First-principles data

lutetium arsenate (LuAsO₄) [#141] | r2SCAN meta-GGA | static permittivity 9.5
Cu4 La1 O1 P1 [#63] | DFT (PBEsol) | energy of formation -1.06 eV/atom
Cl1 O4 Ta1 [#4] | DFT (PBE) | static permittivity 29.5
LiCrS2 [P-3m1] | r2SCAN+rVV10, averaged at 300 K | mean hole mass 1.48 mₑ
CaMgGa [P-62m] | r2SCAN, for the best-conducting or the mean polarisation | energy of the lowest plasmon for the best-conducting or the mean polarisation 11.98 eV
As2 Mg1 O10 Ti2 [#14] | r2SCAN meta-GGA | net moment 0.00 μB/atom
K1 N1 O3 Rb2 [#108] | r2SCAN meta-GGA | theoretical band gap 0.21 eV
tin selenide (SnSe) [#31] | r2SCAN meta-GGA | mean electron mass 0.30 m_e
intermetallic BaCaSn [#62] | r2SCAN, of the electrons alone, at long wavelengths | refractive index 3.760 | birefringence 0.158
intermetallic LaScAl [#194] | DFT (PBE) | volume 25.9 Å³/atom
Cl60 Co8 S9 [#3] | r2SCAN meta-GGA | energy of formation -0.47 eV/atom
MgGa2SiN4 [I-42m] | r2SCAN meta-GGA | density-of-states mass of the electrons 0.28 mₑ | electron mass in the lightest direction 0.27 mₑ | electron mass in the heaviest direction 0.31 mₑ | electrons' distance to the next band at their edge 0.59 eV | density-of-states mass of the holes 1.90 mₑ | hole mass in the lightest direction 0.84 mₑ